DFT results

Crystal	Symmetry	Theory	Formation energy [eV/atom]
monoclinic C₁₃H₉BrF₅N	Pc	r2SCAN+rVV10	-0.39
tetragonal Ca₅Ag₄Au	P4/mmm	r2SCAN meta-GGA	-0.39
Cu7Au3Ga4	C2/m	r2SCAN meta-GGA	-0.07
PdF5	C2/c	r2SCAN+rVV10	-1.14